Computed values

the HfGe(001) surface (space group #225) (5.4 Å thin film) was studied in PBEsol, where its density of states within about 0.2 eV of the Fermi level equals 0.376 states/eV per atom.

Within HSEsol, Mg substituting for In (MgIn) (12-fold site) in NiIn4 (space group #166) (substitution level 1/28) is found to have a density of states within about 0.4 eV of the Fermi level of 0.342 states/eV per atom.

Within r2SCAN+rVV10, the V2Fe3Si(10-10) surface (space group #194) (4.0 Å thin film) (remark: doubtful) is found to have a density of states within about 0.2 eV of the Fermi level of 0.672 states/eV per atom, a spin polarisation near the Fermi level of -5.97 % and a largest spin moment on one atom of 3.164 μB.

Within PBEsol, the (110) surface of HfWO4 (space group I41md) (7.2 Å film) is found to have an electron affinity of 4.14 eV.

A neutral vacant Ag site (VAg) in Pd3Ag (space group #65) (32-atom supercell) was studied in r2SCAN, where its density of states within about 0.4 eV of the Fermi level equals 1.069 states/eV per atom.

Within HISS, Cd substituting for Ga (CdGa) in Y3Pd4Ga4 (space group #12) (substitution level 1/12) is found to have a density of states within about 0.4 eV of the Fermi level of 0.412 states/eV per atom.

Co3NiCu6 (space group #5) was studied in SevenNet-0 (machine-learned potential), where its bulk modulus equals 159 GPa.

Within r2SCAN, neutral antisite Mg on the Sr sublattice (MgSr) (site 1 of 2) in Sr3Mg3Ga8 (space group #12) (28-atom supercell, referenced to the pure elements) is found to have a formation energy of 2.13 eV.

Within HSE06, MgCd2Te2Se (space group #1) is found to have a mean distance from Se to its 4 nearest neighbours of 2.658 Å.

Within PBEsol, CaNi2O5 (space group #59) is found to have a density of states within about 0.4 eV of the Fermi level of 0.536 states/eV per atom, a spin polarisation near the Fermi level of -18.87 % and a largest spin moment on one atom of 0.505 μB.

A (110)-cut slab of MgNi2Ga (~8 Å thick) was studied in HSE06, where its computed band gap equals 0.00 eV.

NbSiBi (space group #129) was studied in PBEsol+DMFT, where its computed band gap equals 0.00 eV.

Within HSE06, the ScZrTaO6(100) surface (space group #102) (7.2 Å thin film) is found to have a computed band gap of 5.05 eV.

Within vdW-DF2, Se substituting for As (SeAs) (site 2 of 2) in In7As2Sb5 (space group #1) (substitution level 1/4) is found to have a computed gap between filled and empty levels of 0.000 eV.

Within HSE06, Hf5Zr2C3N4 (space group #8) is found to have a density of states within about 0.4 eV of the Fermi level of 0.199 states/eV per atom.

Within LDA, Hf3TiMo8 (space group #115) is found to have a density of states within about 0.4 eV of the Fermi level of 0.639 states/eV per atom.

The (100) surface of IrPdZnSn (space group I-4m2) (12.4 Å film) was studied in PBEsol, where its density of states within about 0.2 eV of the Fermi level equals 0.390 states/eV per atom.

Within r2SCAN, Ru substituting for Ni (RuNi) in Cu3Au-type MnNi3 (substitution level 1/24) (remark: doubtful) is found to have a density of states within about 0.4 eV of the Fermi level of 0.687 states/eV per atom, a spin polarisation near the Fermi level of -16.80 %, a net spin moment of the cell of 42.12 μB and a largest spin moment on one atom of 3.606 μB.

Within PBEsol, the Sr2Cu(101) surface (space group #140) (12.9 Å thin film) is found to have a computed band gap of 0.00 eV.

Within N12, a neutral vacant Cu site (VCu) (7-fold site) in Ca3Cu7Zn2 (space group #12) (36-atom supercell) is found to have a density of states within about 0.4 eV of the Fermi level of 0.464 states/eV per atom.

Within HSE06, the GaAl2N2P(11-20) surface (space group #156) (8.3 Å thin film) (remark: doubtful: it includes the strain energy of another functional's geometry) is found to have a surface energy of 0.69 J/m².

Within TM, a neutral vacant Sb site (VSb) in Ti5In2Sb (space group #139) (32-atom supercell) is found to have a density of states within about 0.4 eV of the Fermi level of 1.068 states/eV per atom.

PdAu2Sn2 (space group C2/c) was studied in r2SCAN, where its lattice constant a equals 9.057 Å, its lattice constant b equals 6.733 Å, its lattice constant c equals 6.991 Å, its density equals 12.28 g/cm³, its mean distance to the nearest neighbour equals 2.801 Å and its β of the conventional cell equals 110.6 °.

Within r2SCAN+D3(BJ), Nb3WS8 (space group #166) is found to have a density of states within about 0.4 eV of the Fermi level of 0.497 states/eV per atom and an energy of mixing from NbS2 and WS2 in the R-3m structure of 6.933 meV/atom.

the Y6RuGa2(10-10) surface (space group #189) (20.0 Å thin film) was studied in PBEsol, where its surface energy equals 1.13 J/m².

Neutral antisite Mg on the Cu sublattice (MgCu) (next to 2 Cu and 8 Zn) in MgCu3Zn9 (space group #2) (26-atom supercell) was studied in LDA, where its density of states within about 0.4 eV of the Fermi level equals 0.297 states/eV per atom.

the MgSc4AgZn2(11-20) surface (space group #166) (7.2 Å thin film) was studied in PBEsol, where its work function equals 3.90 eV.

Within LDA, Hf6MnP2 (space group #189) is found to have a density of states within about 0.4 eV of the Fermi level of 0.840 states/eV per atom and a largest spin moment on one atom of 0.003 μB.

TiInNi2O6 (space group #146) was studied in r2SCAN, where its formation energy equals -1.95 eV per atom.

the TiPt2Cu(110) surface (space group #123) (4.6 Å thin film) was studied in PBEsol, where its surface energy equals 1.64 J/m².

Within r2SCAN, a neutral vacant Ti site (VTi) (site 2 of 2) in TiNbC (space group #160) (24-atom supercell) is found to have a mean outward shift of the defect site's first shell of neighbours of 0.046 Å and a largest shift of a host atom of 0.086 Å.

the CsAuTe2Se(110) surface (space group #15) (11.6 Å thin film) was studied in r2SCAN, where its electron affinity equals 3.84 eV.